NiAs-type CuSn (P63/mmc) ((10-11) top surface, current along [-12-10], single crystal with fully diffuse surfaces) was studied in r2SCAN + a Boltzmann size-effect model (remark: not checked against measurements; its bulk resistivity comes from a calculation that missed its lab check), where its ρ(295 K) of a square wire, w = h = 5 nm equals 24.7 μΩ cm, its ρ(295 K) of a square wire, w = h = 10 nm equals 14.9 μΩ cm and its ρ(295 K) of a square wire, w = h = 20 nm equals 9.98 μΩ cm. Ni in fcc Rh at the Σ = 11 symmetric tilt boundary, GB plane (113), rotation axis [1-10] (Rh-site substitution at the site of greatest compression, GB area per solute 0.84 nm²) was studied in r2SCAN (remark: this method missed its lab check), where its segregation energy from substitutional solution in bulk rhodium (negative when the solute is bound) equals -0.04 eV. Within RPBE ΔSCF on r2SCAN+rVV10 geometries, a C atom (bonded to 3 H and C; C-C 1.53 Å) of intact adsorbed SiMe3(NEt2) on Ru(0001) surface with a 1/4 ML p(2×2) oxygen adlayer in hcp hollow sites (coverage = 0.99/nm2) (remark: not checked against measurements) is found to have a core-level C 1s binding-energy shift (relative to C bonded to 3 H and C in gaseous SiMe3(NEt2), after adding the adsorbate-free surface's work function) of -0.92 eV. Within CCSD(T)//ωB97X-D3(BJ), gas-phase negative ion formation via e⁻ + SiBrI → SiI + Br⁻ (remark: not checked against measurements) is found to have a thermochemical threshold at 0 K of 0.27 eV. Within RPBE ΔSCF on r2SCAN+rVV10 geometries, a C atom (bonded to O and Co) of intact adsorbed Co(CO)3(NO) on clean RuAl(110) slab (coverage = 1.00/nm2) (remark: its lab check passed, but had no case like this; at best metastable, as a reacted form is lower) is found to have a C 1s core-level binding energy (CLBE, Fermi-level reference, aligned to one measured peak) of 285.68 eV. the reaction GeCl$_4$(g) + SiH$_4$(g) → GeCl$_3$SiH$_3$(g) + HCl(g) was studied in CCSD(T)//ωB97X-D3(BJ) (remark: not checked against measurements; its basis overbinds saddles with such heavy atoms, so the barrier is probably too low), where its enthalpy of the singlet transition state relative to the separated reactants at 298 K equals 248.1 kJ/mol. gaseous Y(tBu)Cl2⁺ (doublet, cation of: (tert-butyl)dichloroyttrium) was studied in ωB97X-D3(BJ), where its q$_{Hirshfeld}$(Y) equals 0.89 e, its Hirshfeld charge of the tBu ligand equals 0.55 e, its q$_{Hirshfeld}$ per Cl atom equals -0.22 e, its integrated spin density on the Y atom (Hirshfeld partitioning) equals 0.12, its Hirshfeld spin population on the tert-butyl ligand equals 0.86 and its Hirshfeld spin on each Cl equals 0.00. Within HSE06, Y,Ta-codoped polar orthorhombic Hf$_{0.5}$Zr$_{0.5}$O$_2$ (Pca2₁) with 3.12% Y and 3.12% Ta on the cation sites (no applied stress, random alloy modelled by one Hf$_{15}$Zr$_{15}$YTaO$_{64}$ SQS, single-domain, axis convention: 1 the longest axis, 3 parallel to P on the fluorite-referenced branch) (remark: not checked against measurements) is found to have a piezoelectric tensor component e$_{33}$ of -1.38 C/m², a piezoelectric tensor component e$_{31}$ of -2.07 C/m², a piezoelectric tensor component e$_{32}$ of -1.60 C/m², a piezoelectric tensor component e$_{15}$ of -0.33 C/m² and a piezoelectric tensor component e$_{24}$ of 0.59 C/m². Sn_Si at the C-core 30° Shockley partial in the basal plane of carborundum (P6$_3$mc) (4H polytype, Burgers vector 1/3⟨1-100⟩, line along ⟨11-20⟩, glide plane (0001), core structure: glide set, with its core atoms paired along the line, one defect per 12.3 Å of line) was studied in dielectric-dependent r2SCAN hybrid on r2SCAN geometries (remark: the same calculation in r2SCAN missed its lab check in Si), where its binding energy to the dislocation in charge state 0 (positive = attractive) equals 0.79 eV. Within optB88-vdW//rev-vdW-DF2, PH$_3$ on the Si-terminated IrSi(011) surface (axes b < a < c) (remark: the same calculation in rev-vdW-DF2 missed its lab check) is found to have an E$_{ads}$ (negative if bound) of -1.19 eV. the gas-phase dissociative ionization e⁻ + GeH2I → GeH2 + I⁺ + 2 e⁻ was studied in CCSD(T)//ωB97X-D3(BJ) (remark: not checked against measurements), where its thermochemical threshold at 0 K equals 12.01 eV. one Na atom on defective free-standing monolayer 1H-MoS$_2$ (a single V_S in the upper face) under 2% biaxial tension was studied in HSE06+rVV10 on r2SCAN+rVV10 geometries (remark: the same calculation in r2SCAN+rVV10 missed its lab check), where its E$_{ads}$ at the most favorable site, referenced to the isolated atom, positive for binding equals 2.77 eV, its transition-state energy for penetration relative to the free atom equals 3.06 eV, its energy of the lowest-energy site referenced to the adatom on the pristine sheet equals -0.94 eV and its energy relative to an adatom on the pristine sheet at the transition state for passing through equals 4.90 eV. An H atom (of a hydroxyl; nearest O at 0.990 and 1.85 Å; its O has In at 2.18 Å (which has 5 O), In at 2.20 Å (5 O), Zn at 2.45 Å (4 O)) at an O vacancy holding two H (charge +2; as one H on metal and a hydroxyl; the missing O was bonded to 2 In and 2 Ga; nearest metals Ga at 1.8 Å, In at 2.0 Å, Ga at 2.4 Å, In at 2.6 Å and In at 3.7 Å) in a-InGaZnO$_4$ (cooling rate 270 K/ps) was studied in HSE06 on r2SCAN geometries (remark: such values missed their lab check, which had only other elements; a learned potential made the glass), where its C_Q(²H) equals 0.223 MHz and its quadrupolar asymmetry equals 0.02. Within PBEsol on HSE06 geometries, Mo on Hf's site in monoclinic HfO2 (P21/c) (charge -2, spin 1, about C1 symmetry, nucleus: Mo with 6 O at 2.06 to 2.36 Å, part of the defect and with the most spin) (remark: transition-metal guests' couplings missed their lab check; this charge is never the stable one; the orbital term is left out, and may be large) is found to have an isotropic ⁹⁵Mo hyperfine coupling a of 72.8 MHz and an axial ⁹⁵Mo hyperfine coupling b (A∥ = a + 2b) of -12.5 MHz. Within r2SCAN, Cl at the Σ9 (111)/(-1-15) asymmetric [1-10] tilt boundary of an fcc Cu bicrystal (Cu-site substitution at the site of greatest compression, GB area per solute 1.00 nm²) (remark: this method missed its lab check) is found to have a segregation energy from substitutional solution in bulk copper (negative when the solute is bound) of -0.18 eV. Within r2SCAN+rVV10//rev-vdW-DF2, the reaction Ir(C2H4)2(Cp)* → Ir(C2H4)2* + (Cp)* on Al/Ir-terminated IrAl(110) (remark: this method puts whole depositions too far uphill) is found to have a ΔE$_{rxn}$ (species adsorbed separately) of -2.16 eV. Within PBE0-D3(BJ)//ωB97X-D3(BJ), the gas-phase dissociation Mo(SiMe3)F5 → Mo(SiMe3)F4 + F (remark: not checked against measurements; the neutral has a lower form) is found to have a bond dissociation energy (BDE) at 0 K of 3.56 eV. δ′-dititanium nitride (after r2SCAN structural relaxation) was studied in PBEsol, where its G/A (ballistic) across (001) equals 0.325 ×10¹⁵ S/m², its G/A (ballistic) across (100) equals 0.422 ×10¹⁵ S/m², its G/A (ballistic) across (110) equals 0.456 ×10¹⁵ S/m², its G/A (ballistic) across (101) equals 0.415 ×10¹⁵ S/m² and its G/A (ballistic) across (111) equals 0.444 ×10¹⁵ S/m². Within HSE06-D3(BJ)//r2SCAN+rVV10, the reaction Al(HCOO)2* + F* → AlF(HCOO)2(g) at the added Al atom (originally bonded to 5 F) on α-AlF$_3$(01-12) plus one AlF$_3$ unit (1.92 nm² slab cell) (remark: not checked against measurements) is found to have an energy required for desorption of the etch product of 4.05 eV. Within r2SCAN+rVV10//rev-vdW-DF2, the decomposition of adsorbed SiHCl to adsorbed SiCl and adsorbed H on the silicon-terminated (10-11) face of hexagonal MoSi$_2$ (remark: the same calculation in rev-vdW-DF2 missed its lab check; an earlier saddle may be higher; no saddle was found on the path) is found to have a barrier along the proposed path, relative to the adsorbed reactant of 0.05 eV. the dissociation of adsorbed HCl into adsorbed Cl and adsorbed H on the Si-terminated (111) surface of C54 TiSi$_2$ was studied in harmonic transition-state theory on RPBE//rev-vdW-DF2, where its decadic logarithm of the forward rate coefficient in s⁻¹ at 200 °C equals 9.8, its decadic logarithm of the forward rate coefficient in s⁻¹ at 300 °C equals 10.1, its decadic logarithm of the forward rate coefficient in s⁻¹ at 400 °C equals 10.3, its log10(k$_{rev}$/s⁻¹) at 300 °C, per site at unit coverages equals 4.3 and its log10 of the reaction probability per incident gas molecule at 300 °C equals -4.3. Within r2SCAN, V_O with 2 added H near the a-Al$_2$O$_3$/a-InGaZnO$_4$ interface (distance from interface 2 into the amorphous InGaZnO$_4$: 0.7 Å) (remark: one site in one model; the passivant doesn't stay bonded at the defect; its depth differs with its charge; this method missed its lab check) is found to have an O–H bond length in charge state +4 of 0.973 angstrom, a harmonic ν(O-H) at charge state +4 of 3556 1/cm, an O-H stretch wavenumber with anharmonic correction, charge +4 of 3318 1/cm, a harmonic ν̃(O–D) for defect charge +4 of 2589 1/cm and an O-D local vibrational mode (LVM) frequency with anharmonic correction, charge state +4 of 2463 1/cm. An O atom (bonded to 3 Ga at 1.84 to 1.98 Å) in indium gallium oxide (amorphous, 1 In per 2 Ga) (undefected host, quenched structure no. 1) was studied in HSE06 on r2SCAN geometries (remark: such values missed their lab check; a learned potential made the glass), where its ¹⁷O quadrupolar coupling constant C_Q equals 4.12 MHz. N_O in a-Ga$_2$O$_3$ (in place of an O atom that had three Ga neighbors at 1.82, 1.87 and 2.16 Å, Fermi level at the bottom of the conduction band, with 1/2 N$_2$ and 1/2 O$_2$ as references) was studied in HSE06 (relaxed in HSE06) (remark: a learned potential made the glass; not checked against measurements, and a related check on crystals missed; one site in one model), where its E$_f$ (q = +1) equals 6.18 eV, its E$_f$ (q = 0) equals 4.64 eV and its E$_f$ (q = -1) equals 2.82 eV.